Simulation summary

We ran r2SCAN+rVV10 on rescaled rev-vdW-DF2 geometries on the Cl_Co defect 4.3 Å beneath the Co/Si-terminated (100) surface of CoSi (remark: the same calculation in rev-vdW-DF2 missed its lab check on pure metals; the slab may have a lower magnetic state; the clean slab may be magnetic; metastable, as a structure with a displaced host atom lies lower) and found that its E_sub (Cl from HCl(g) − ½ H₂(g), Co to FM bulk Co) is 7.04 eV.
When one Cd atom on free-standing pristine monolayer 1T-PtSe2 is calculated with HSE06+rVV10 on r2SCAN+rVV10 geometries (remark: the same calculation in r2SCAN+rVV10 missed its lab check; may not be converged), the binding energy at the most stable site, relative to the free atom (positive = bound) is 0.26 eV and the ΔETS for atom permeation, referenced to the gas-phase atom is 2.13 eV.
We ran r2SCAN+rVV10 on an isolated slab with 8 metal-atom layers built from bulk ferroelectric Pca21 ZrO₂ in the (101) orientation (ε_biaxial = -3%, bare slab, polar axis ∥ [001], +/− faces defined by as-cut P) (remark: not checked against measurements; the film left that phase as it relaxed, and what it became depends on the search; the k-mesh can miss a band edge) and found that its ionization potential (IP) on the positive-polarization side is 6.09 eV, its E_vac − E_VBM at the negative polar surface is 6.09 eV, its electron affinity E_vac − EC on the side with positive bound polarization charge is 2.71 eV, its P− surface electron affinity is 2.71 eV and its calculated energy gap (counting any surface states) is 3.39 eV.
When Ga-P bond oxidation in an aqueous medium with Cl₂ as the oxidizing agent (GaP represented by a Ga(OH)₂(H₂O)-PH₂ cluster) (multistep oxidation in 1 M etchant with 3 extra explicit solvent waters) is calculated with ωB97M-V/SMD//B3LYP-D4 (remark: this method missed its lab check; the vibrations don't confirm a saddle; includes the metal's uptake of water; the metal may hold too few waters), the electronic energy of the third transition state relative to the separated reactants (Ga-Cl forms and P-Cl breaks) is -297.8 kJ/mol.
We ran r²SCAN on polar orthorhombic (Pca21) HfO2 with Al on 12.5% of the cation sites and compensating vacancies on 3.12% of the O sites, with the dopants filling adjacent cation planes in turn, normal to the polar phase's b axis (stress-free, Hf28Al4O62 cell) and found that its average clamped static dielectric constant is 22.7, its clamped static relative permittivity along a (long axis) is 21.3, its static relative permittivity εr along the b axis at constant strain is 21.2 and its εc at fixed strain (static, polar axis) is 25.4.
We ran harmonic transition-state theory on RPBE//rev-vdW-DF2 on the surface reaction MoOCl₃_ads → MoCl₃_ads + O_ads on single-crystal Mo(321) (remark: it probably has a faster way to split; a reactant or product has no intact minimum; further bonds break past the saddle) and found that its log10(kf/s⁻¹) at 200 °C is 9.6, its log10(kf/s⁻¹) at 300 °C is 10.3, its log10(kf/s⁻¹) at 400 °C is 10.8 and its reactive sticking coefficient at 300 °C (log10) is 0.0.
We ran ωB97X-D3(BJ) on gaseous RuCpH (name: (cyclopentadienyl)hydridoruthenium) and found that its zero-point vibrational energy (ZPVE) is 2.478 eV.
We ran r2SCAN-D4/SMD//B3LYP-D4 on the aqueous cleavage of the Si-Sn bond of SiH2(OH)-SnH3 (a cluster model of SiGeSn) by OH⁻ (3 further explicit waters, etchant at 1 mol/L, an alternative to the lowest path found, direct path with no adduct) (remark: this method missed its lab check) and found that its Gibbs energy of activation at 25 °C taken as the largest increase from the reactants or any preceding minimum is 54.0 kJ/mol.
When Cu6/MoS₂ monolayer, freestanding, with 1 in 16 top S atoms vacant (lowest-energy geometry found, no chemical reaction with the support) is calculated with r2SCAN+rVV10 (remark: this method missed its lab check), the E/atom above the bulk metal is 1.11 eV and the cluster binding energy per atom with respect to atoms in vacuum (> 0 if bound) is 3.03 eV.
When a layer of N(CH₃)₂ adsorbed on the silicon-terminated (021) face of ZrSi₂ (indexed with c < a < b) (surface cell area 0.92 nm²) is calculated with r2SCAN+rVV10//rev-vdW-DF2 (remark: not checked against measurements; the surface itself rearranges; a forced packing, past saturation), the mean formation energy per adsorbate at 6.6 per nm², referenced to CH₄(g), NH₃(g) and H₂(g) is 2.01 eV.
We ran transition-state theory on optB88-vdW//r2SCAN+rVV10 on tetrakis(dimethylamido)hafnium adsorbed on a full inhibitor layer of ethanol (bound by EtOH + OH* → C2H5O* + H2O; 5.6 per nm²) on Cu2O(100) with 5.6 bridging OH per nm² (a model of copper's native oxide) (1.43 nm² cell, gas at 10 Pa) (remark: not checked against measurements; with estimated vibrations) and found that its log10 of the equilibrium fractional coverage by the intact molecule at 250 °C, ignoring reactions is -8.5.
We ran DD-r2SCAN on a lead substitutional on hafnium (Pb_Hf) in monoclinic hafnium oxide [P2₁/c] (total spin moment of 1 μB in the -1 charge state and 0 μB in the -2 charge state) (remark: one charge is never the lowest (negative U); the host also self-traps holes; such barriers missed their lab check, and real ones can be far lower) and found that its classical barrier for hole capture at charge state -2 (configuration-coordinate diagram) is 1.87 eV and its Marcus hole-capture barrier, q = -2 is 1.39 eV.